Relaxed structures from a DFT study of Sn on Ga's site at the perfect basal screw dislocation in GaN (P63mc)

They can include metastable forms and reference structures, such as a clean host or a free molecule. Learned potentials proposed many of the starting structures, and made any amorphous part.

The defect in the dipole's cell (Ga287N288Sn, net moment 0.9 μB), relaxed in r2SCAN:
576
Lattice="16.6421 -15.5336 1.5917 16.5744 15.5336 -1.592 0 0 12.7345" pbc="T T T"
N 23.268 7.447 -0.684
Ga 10.366 8.08 -0.626
N 12.207 7.45 -0.474
Ga 21.431 8.095 -0.515
N 21.437 10.046 -0.494
Ga 12.217 10.656 -0.486
N 21.428 4.879 -0.408
Ga 12.219 5.498 -0.417
N 17.739 7.458 -0.407
Ga 15.899 8.089 -0.398
N 15.903 10.04 -0.4
Ga 17.742 10.68 -0.396
Ga 21.393 2.932 -0.253
N 15.905 4.864 -0.314
Ga 17.739 5.509 -0.325
N 17.738 12.63 -0.32
Ga 15.901 13.263 -0.295
N 12.204 2.263 -0.184
N 17.722 2.274 -0.14
Ga 15.89 2.915 -0.148
N 15.923 -0.318 0.133
Ga 17.748 0.327 0.104
N 21.426 -0.325 0.185
Ga 12.239 0.318 0.18
Ga 23.216 0.36 0.217
N 3.861 2.275 0.21
Ga 29.752 2.916 0.197
N 17.765 -2.905 0.319
Ga 15.926 -2.268 0.296
N 12.245 -2.916 0.389
Ga 21.451 -2.278 0.409
N 10.429 -0.322 0.378
N 25.999 2.229 0.384
Ga 10.412 -2.266 0.533
Ga 23.302 -4.864 0.646
N 23.289 -2.908 0.613
Ga 7.61 2.903 0.562
N 7.613 4.854 0.612
Ga 26.046 5.507 0.63
N 10.404 -5.495 0.655
N 27.013 -5.496 0.942
Ga 6.701 -4.844 0.939
Ga 24.2 8.094 0.885
N 6.691 -2.891 0.966
Ga 27.029 -2.314 1.04
Ga 24.21 2.912 1.027
N 24.22 4.857 0.984
Ga 9.443 5.489 0.965
N 9.43 7.444 0.952
N 20.501 7.463 1.091
Ga 13.137 8.08 1.125
N 13.142 10.03 1.112
Ga 20.506 10.681 1.114
N 28.862 -2.928 1.205
Ga 4.856 -2.269 1.177
N 27.069 -0.359 1.152
N 9.393 2.249 1.244
N 13.147 4.86 1.199
Ga 20.499 5.516 1.186
N 14.977 7.451 1.193
Ga 18.662 8.096 1.178
N 18.666 10.046 1.188
Ga 14.98 10.672 1.193
Ga 6.646 0.352 1.318
N 18.664 4.872 1.272
Ga 14.982 5.501 1.264
N 14.978 12.623 1.281
Ga 18.662 13.268 1.28
N 4.839 -0.318 1.393
Ga 28.883 0.318 1.401
N 20.467 2.274 1.381
Ga 13.134 2.912 1.398
Ga 18.641 2.923 1.43
N 32.54 -0.32 1.461
Ga 1.154 0.328 1.484
N 14.967 2.271 1.459
N 15.005 -13.265 1.729
N 18.673 -0.319 1.722
Ga 14.996 0.322 1.708
Ga 20.489 0.338 1.728
Ga 18.682 -12.612 1.755
N 13.174 -0.322 1.787
N 28.813 2.26 1.784
Ga 4.795 2.926 1.842
N 18.697 -10.662 1.914
Ga 15.018 -10.029 1.924
N 15.007 -2.908 1.905
Ga 18.685 -2.269 1.903
Ga 27.011 2.963 1.932
N 13.181 -10.673 1.992
Ga 20.534 -10.023 2
N 15.008 -8.08 1.994
Ga 18.692 -7.441 2.008
N 18.694 -5.49 1.997
Ga 15.008 -4.857 1.993
N 20.524 -2.907 2.003
Ga 13.169 -2.27 1.954
N 24.2 -0.35 1.987
Ga 9.445 0.32 1.961
N 6.59 2.244 2.026
N 20.532 -8.074 2.094
Ga 13.169 -7.442 2.062
N 13.171 -5.495 2.075
Ga 20.533 -4.86 2.068
N 9.463 -8.081 2.237
N 9.463 -2.904 2.166
Ga 24.217 -2.305 2.221
N 27 4.879 2.182
Ga 6.663 5.488 2.193
Ga 24.235 -7.451 2.3
N 24.241 -5.49 2.267
Ga 9.472 -4.852 2.26
N 7.634 -5.488 2.51
Ga 26.079 -4.862 2.521
Ga 7.641 -2.254 2.547
N 23.268 7.45 2.499
N 26.069 -2.889 2.613
N 10.388 4.852 2.597
Ga 23.268 5.5 2.585
Ga 10.366 8.08 2.557
N 12.207 7.45 2.71
Ga 21.431 8.096 2.669
N 21.436 10.047 2.69
Ga 12.219 10.655 2.699
N 3.924 -2.901 2.768
Ga 29.786 -2.279 2.825
N 7.688 -0.31 2.759
Sn 26.017 0.33 2.835
N 23.202 2.243 2.763
Ga 10.377 2.907 2.833
N 21.429 4.877 2.776
Ga 12.219 5.498 2.767
N 17.739 7.458 2.776
Ga 15.9 8.089 2.785
N 15.903 10.04 2.783
Ga 17.742 10.68 2.788
Ga 21.394 2.931 2.933
N 15.905 4.864 2.869
Ga 17.74 5.509 2.859
N 17.738 12.63 2.864
Ga 15.902 13.264 2.89
N 29.784 -0.324 2.994
Ga 3.905 0.34 3.033
N 12.204 2.263 2.999
N 17.723 2.274 3.044
Ga 15.89 2.915 3.036
N 2.08 -0.316 3.05
Ga 31.618 0.321 3.069
N 17.758 -13.26 3.325
Ga 15.929 -12.617 3.336
N 15.923 -0.318 3.318
Ga 17.748 0.328 3.291
N 21.406 -0.33 3.378
Ga 12.239 0.318 3.364
Ga 23.177 0.36 3.443
N 3.861 2.275 3.393
Ga 29.749 2.919 3.388
N 15.938 -10.669 3.503
Ga 17.774 -10.025 3.512
N 17.765 -2.904 3.504
Ga 15.926 -2.267 3.481
N 21.463 -10.657 3.593
Ga 12.263 -10.017 3.607
N 17.77 -8.076 3.594
Ga 15.93 -7.441 3.586
N 15.931 -5.492 3.587
Ga 17.769 -4.855 3.58
N 12.245 -2.916 3.573
Ga 21.445 -2.282 3.599
N 10.429 -0.322 3.561
N 26.008 2.335 3.56
N 12.242 -8.074 3.663
Ga 21.462 -7.447 3.701
N 21.464 -5.493 3.678
Ga 12.243 -4.862 3.673
Ga 10.412 -2.266 3.717
Ga 7.61 2.903 3.745
Ga 10.399 -7.444 3.816
N 10.404 -5.495 3.839
Ga 23.301 -4.861 3.841
N 23.287 -2.901 3.813
N 7.612 4.854 3.795
Ga 26.05 5.5 3.823
N 23.301 -8.09 3.871
N 27.014 -5.496 4.125
Ga 6.701 -4.844 4.124
N 6.691 -2.891 4.15
Ga 9.443 5.488 4.149
N 9.431 7.443 4.135
Ga 24.201 8.092 4.07
Ga 24.186 2.93 4.243
N 24.216 4.869 4.17
Ga 27.04 -2.311 4.27
N 20.502 7.463 4.275
Ga 13.137 8.081 4.31
N 13.142 10.031 4.297
Ga 20.506 10.682 4.298
N 28.868 -2.928 4.393
Ga 4.856 -2.269 4.36
N 9.392 2.249 4.427
N 13.147 4.859 4.382
Ga 14.982 5.501 4.448
Ga 20.5 5.516 4.37
N 14.977 7.452 4.377
Ga 18.662 8.096 4.361
N 18.666 10.045 4.371
Ga 14.981 10.671 4.378
N 27.089 -0.351 4.489
Ga 6.646 0.352 4.502
N 18.664 4.872 4.456
N 14.982 12.621 4.466
Ga 18.662 13.268 4.464
N 4.839 -0.318 4.576
N 32.54 -0.319 4.644
Ga 28.897 0.324 4.624
N 14.967 2.271 4.643
N 20.467 2.275 4.567
Ga 13.134 2.912 4.581
Ga 18.641 2.923 4.614
Ga 1.154 0.328 4.667
N 15.002 -13.264 4.913
Ga 18.681 -12.612 4.939
N 18.673 -0.318 4.911
Ga 14.996 0.322 4.893
Ga 20.488 0.34 4.928
N 13.173 -0.322 4.971
N 28.818 2.265 4.973
Ga 4.795 2.925 5.025
N 18.697 -10.662 5.098
Ga 15.018 -10.028 5.109
N 15.007 -2.908 5.089
Ga 13.168 -2.27 5.138
Ga 18.684 -2.268 5.089
Ga 9.445 0.32 5.144
N 13.18 -10.671 5.175
Ga 20.534 -10.023 5.184
N 15.008 -8.079 5.178
Ga 13.17 -7.44 5.248
Ga 18.693 -7.44 5.192
N 18.694 -5.49 5.181
Ga 15.008 -4.856 5.177
N 20.522 -2.905 5.192
N 24.321 -0.307 5.169
N 6.59 2.243 5.209
Ga 27.001 2.931 5.174
N 20.532 -8.074 5.279
N 13.171 -5.495 5.26
Ga 20.533 -4.859 5.254
N 9.465 -8.085 5.422
Ga 9.472 -4.852 5.444
N 9.463 -2.904 5.35
Ga 24.249 -2.261 5.408
N 26.998 4.864 5.376
Ga 6.663 5.487 5.377
Ga 24.234 -7.455 5.485
N 24.241 -5.498 5.452
N 7.634 -5.489 5.693
Ga 26.078 -4.87 5.709
Ga 7.641 -2.253 5.731
N 23.268 7.452 5.685
Ga 10.367 8.077 5.742
N 26.069 -2.916 5.804
N 10.388 4.851 5.781
Ga 23.267 5.503 5.775
N 7.687 -0.31 5.942
N 23.198 2.247 5.938
N 12.208 7.448 5.894
Ga 21.43 8.097 5.853
N 21.436 10.048 5.874
Ga 12.214 10.661 5.883
N 3.924 -2.9 5.952
Ga 29.791 -2.279 6.016
Ga 10.377 2.907 6.016
N 21.429 4.879 5.96
Ga 12.22 5.497 5.951
Ga 17.74 5.509 6.042
N 17.74 7.458 5.96
Ga 15.9 8.089 5.969
N 15.904 10.039 5.968
Ga 17.742 10.679 5.972
N 17.74 12.63 6.048
Ga 26.059 0.325 6.071
Ga 21.396 2.93 6.121
N 15.905 4.864 6.053
Ga 15.903 13.263 6.075
N 2.08 -0.316 6.234
N 29.805 -0.328 6.193
Ga 3.905 0.34 6.217
N 12.204 2.263 6.183
N 17.722 2.274 6.228
Ga 15.89 2.915 6.22
Ga 31.627 0.322 6.261
N 17.759 -13.26 6.508
Ga 15.93 -12.617 6.52
N 15.923 -0.318 6.503
Ga 12.238 0.318 6.547
Ga 17.748 0.328 6.477
N 21.449 -0.321 6.555
Ga 23.253 0.352 6.614
N 3.861 2.275 6.577
Ga 29.754 2.916 6.576
N 15.938 -10.669 6.686
Ga 17.775 -10.025 6.696
N 17.764 -2.904 6.689
Ga 15.925 -2.268 6.665
N 10.429 -0.323 6.745
N 26.004 2.247 6.739
N 21.462 -10.657 6.777
Ga 12.258 -10.025 6.793
N 12.241 -8.078 6.847
N 17.77 -8.076 6.778
Ga 15.931 -7.441 6.77
N 15.931 -5.492 6.771
Ga 17.769 -4.855 6.765
N 12.245 -2.916 6.757
Ga 21.459 -2.274 6.78
Ga 21.464 -7.445 6.884
N 21.468 -5.491 6.861
Ga 12.243 -4.862 6.858
Ga 10.412 -2.266 6.901
Ga 7.61 2.902 6.929
Ga 10.399 -7.445 7.001
N 10.404 -5.495 7.023
Ga 23.306 -4.852 7.02
N 23.298 -2.893 6.988
N 7.612 4.852 6.979
Ga 26.05 5.5 7.009
N 23.301 -8.092 7.055
N 27.015 -5.504 7.309
Ga 6.701 -4.844 7.307
N 6.691 -2.891 7.333
Ga 9.443 5.487 7.332
N 9.43 7.441 7.319
Ga 24.202 8.093 7.255
Ga 27.028 -2.279 7.437
Ga 24.212 2.909 7.408
N 24.22 4.857 7.351
Ga 4.856 -2.269 7.544
N 20.501 7.463 7.459
Ga 13.137 8.082 7.493
Ga 18.662 8.096 7.545
N 13.141 10.031 7.479
Ga 20.506 10.682 7.482
N 28.859 -2.924 7.575
N 27.055 -0.334 7.609
N 9.392 2.249 7.611
N 13.147 4.859 7.566
N 18.664 4.872 7.64
Ga 14.982 5.501 7.631
Ga 20.499 5.516 7.554
N 14.977 7.452 7.561
N 18.666 10.045 7.555
Ga 14.979 10.671 7.561
N 14.98 12.621 7.649
Ga 18.663 13.267 7.648
Ga 6.646 0.351 7.685
N 20.467 2.274 7.749
N 4.839 -0.319 7.76
N 32.547 -0.321 7.832
Ga 28.864 0.317 7.795
N 14.967 2.27 7.826
Ga 13.134 2.911 7.765
Ga 18.642 2.922 7.798
Ga 1.157 0.328 7.853
N 15.008 -13.264 8.099
Ga 18.682 -12.612 8.122
N 18.685 -0.317 8.09
Ga 14.995 0.322 8.076
Ga 20.507 0.338 8.1
N 13.173 -0.322 8.154
N 28.815 2.261 8.154
Ga 4.796 2.925 8.209
N 18.697 -10.662 8.281
Ga 15.018 -10.029 8.293
N 15.006 -2.909 8.272
Ga 13.168 -2.271 8.322
Ga 18.689 -2.268 8.271
Ga 9.445 0.32 8.328
Ga 26.99 2.909 8.335
N 13.182 -10.673 8.36
Ga 20.534 -10.022 8.367
N 15.008 -8.08 8.362
Ga 13.169 -7.444 8.432
Ga 18.693 -7.44 8.376
N 13.17 -5.497 8.444
N 18.696 -5.49 8.364
Ga 15.007 -4.858 8.361
Ga 20.535 -4.857 8.436
N 20.528 -2.903 8.371
N 24.305 -0.314 8.364
N 6.59 2.243 8.393
N 20.533 -8.074 8.461
N 9.463 -2.904 8.534
N 9.464 -8.085 8.607
N 24.241 -5.496 8.632
Ga 9.472 -4.853 8.628
Ga 24.248 -2.26 8.591
N 26.996 4.851 8.557
Ga 6.663 5.486 8.56
Ga 24.235 -7.453 8.667
N 7.634 -5.488 8.877
Ga 26.079 -4.865 8.886
Ga 7.641 -2.254 8.915
N 23.269 7.447 8.867
Ga 10.367 8.077 8.924
N 26.07 -2.913 8.979
N 10.388 4.851 8.965
Ga 23.269 5.496 8.954
Ga 21.432 8.095 9.036
N 3.925 -2.901 9.136
N 7.687 -0.311 9.126
N 23.197 2.245 9.114
N 21.429 4.878 9.143
Ga 12.22 5.497 9.134
N 12.208 7.448 9.077
N 17.739 7.458 9.144
N 21.437 10.046 9.057
Ga 12.213 10.661 9.064
Ga 29.786 -2.277 9.194
Ga 26.056 0.315 9.191
Ga 10.377 2.907 9.2
N 15.905 4.864 9.236
Ga 17.739 5.509 9.226
Ga 15.899 8.089 9.152
N 15.903 10.039 9.151
Ga 17.742 10.679 9.155
N 17.739 12.63 9.231
Ga 21.398 2.929 9.3
Ga 15.902 13.263 9.256
N 2.083 -0.316 9.419
N 29.795 -0.328 9.366
Ga 3.906 0.34 9.401
Ga 31.619 0.321 9.439
N 12.204 2.263 9.367
N 17.722 2.274 9.41
Ga 15.89 2.915 9.403
N 17.761 -13.26 9.693
Ga 15.932 -12.617 9.705
N 15.924 -0.318 9.684
N 21.444 -0.321 9.74
Ga 12.238 0.318 9.731
Ga 17.751 0.327 9.655
Ga 15.926 -2.268 9.847
Ga 23.247 0.353 9.792
N 3.862 2.275 9.761
Ga 29.749 2.913 9.755
N 15.939 -10.669 9.871
Ga 17.775 -10.025 9.879
Ga 17.77 -4.855 9.947
N 12.245 -2.917 9.94
N 17.765 -2.905 9.87
N 10.429 -0.323 9.929
N 26 2.241 9.921
N 21.462 -10.658 9.96
Ga 12.254 -10.031 9.977
N 12.24 -8.083 10.031
N 17.77 -8.076 9.961
Ga 15.931 -7.442 9.953
N 15.932 -5.493 9.954
N 21.467 -5.492 10.044
Ga 12.243 -4.863 10.041
Ga 21.459 -2.274 9.962
Ga 21.464 -7.445 10.067
Ga 10.412 -2.266 10.084
Ga 7.61 2.903 10.113
N 23.301 -8.093 10.237
Ga 10.399 -7.446 10.184
N 10.404 -5.496 10.207
Ga 23.306 -4.854 10.2
N 23.296 -2.896 10.171
N 7.613 4.854 10.163
Ga 26.05 5.493 10.188
Ga 24.202 8.09 10.437
N 27.015 -5.504 10.49
Ga 6.701 -4.845 10.491
N 6.692 -2.891 10.517
N 24.219 4.855 10.534
Ga 9.443 5.488 10.516
N 9.431 7.442 10.503
Ga 27.025 -2.281 10.606
Ga 24.214 2.908 10.579
N 20.501 7.463 10.642
Ga 4.856 -2.269 10.728
N 13.147 4.859 10.75
Ga 20.499 5.516 10.736
N 14.977 7.452 10.744
Ga 13.137 8.081 10.675
Ga 18.662 8.096 10.728
N 13.141 10.031 10.661
N 18.666 10.045 10.739
Ga 14.98 10.671 10.744
Ga 20.506 10.681 10.666
N 28.857 -2.924 10.757
N 27.049 -0.335 10.759
N 9.393 2.249 10.795
N 18.663 4.872 10.823
Ga 14.982 5.501 10.815
N 14.98 12.621 10.831
Ga 18.662 13.267 10.831
N 4.84 -0.319 10.945
Ga 6.646 0.352 10.869
N 20.465 2.275 10.93
Ga 13.134 2.912 10.948
N 32.545 -0.321 11.011
Ga 1.156 0.328 11.035
Ga 28.859 0.314 10.966
N 14.967 2.27 11.01
Ga 18.641 2.922 10.98
N 15.005 -13.265 11.281
Ga 18.683 -12.612 11.306
N 13.174 -0.322 11.337
N 18.677 -0.318 11.272
Ga 14.996 0.322 11.258
Ga 20.496 0.338 11.278
N 28.813 2.258 11.338
Ga 4.796 2.926 11.393
N 13.18 -10.675 11.545
N 18.697 -10.662 11.465
Ga 15.016 -10.03 11.476
N 15.008 -8.081 11.545
N 18.694 -5.49 11.548
Ga 15.007 -4.858 11.544
N 15.006 -2.909 11.455
Ga 13.169 -2.27 11.505
Ga 18.687 -2.269 11.453
Ga 9.445 0.321 11.512
Ga 26.987 2.905 11.508
Ga 20.535 -10.023 11.55
N 20.532 -8.074 11.644
Ga 13.168 -7.445 11.615
Ga 18.693 -7.44 11.559
N 13.17 -5.498 11.627
Ga 20.534 -4.859 11.617
N 20.525 -2.906 11.552
N 24.295 -0.317 11.551
N 6.591 2.244 11.577
N 9.463 -2.904 11.718
N 26.994 4.847 11.741
Ga 6.663 5.488 11.744
N 9.465 -8.09 11.79
Ga 24.234 -7.456 11.849
N 24.24 -5.5 11.814
Ga 9.472 -4.852 11.811
Ga 24.244 -2.266 11.772
N 7.635 -5.491 12.061
Ga 26.077 -4.871 12.065
Ga 7.641 -2.253 12.098
N 10.388 4.851 12.149
Ga 23.268 5.495 12.135
N 26.067 -2.918 12.154
N 3.924 -2.901 12.319
N 7.688 -0.31 12.31
Ga 26.047 0.314 12.317
N 23.194 2.249 12.298
Ga 29.787 -2.28 12.373
Ga 10.377 2.907 12.384
N 29.798 -0.329 12.539
N 2.08 -0.316 12.602
Ga 3.905 0.34 12.585
Ga 31.623 0.321 12.617
N 17.76 -13.26 12.876
Ga 15.931 -12.618 12.886
N 15.939 -10.669 13.054
N 21.463 -10.657 13.144
Ga 17.775 -10.026 13.062
N 17.77 -8.076 13.144
Ga 15.931 -7.442 13.136
N 15.932 -5.493 13.137
Ga 17.769 -4.855 13.13
Ga 12.253 -10.032 13.159
N 12.239 -8.083 13.214
N 21.464 -5.495 13.227
Ga 12.243 -4.861 13.224
Ga 21.462 -7.448 13.251
N 23.301 -8.09 13.422
Ga 10.4 -7.444 13.365
